formula	system	functional	remark	shear DW width (FK model) [nm]
AP-stacked bilayer GeI2 along the sliding path from AbC AcB to AbC BaC	sites lettered from the bottom, anions in capitals	r2SCAN+rVV10	this method missed its lab check	3.19